Computed values

Compound; System; Theory; Remark; Result
3-atom Nb cluster on the bare m-HfO₂(-111) surface; lowest-energy flat-lying configuration; r²SCAN+rVV10; -; "shortest Nb-Nb distance in the cluster 2.34 Å; distance to the nearest surface O atom 2.17 Å; total Bader charge of the cluster 0.97 e; μ_spin(cluster), Hirshfeld 0.9 μB; adhesion energy of the cluster to the support, without cluster relaxation energy (positive = attractive) 7.02 eV"
2-atom Nb cluster on the Pt(111) surface; lowest-energy flat-lying configuration; r²SCAN+rVV10; the program warned about an electronic state; "shortest Nb-Nb distance in the cluster 3.23 Å; distance to the nearest surface Pt atom 2.34 Å; total Bader charge of the cluster 2.43 e; μ_spin(cluster), Hirshfeld 0.8 μB; adhesion energy of the cluster to the support, without cluster relaxation energy (positive = attractive) 11.91 eV"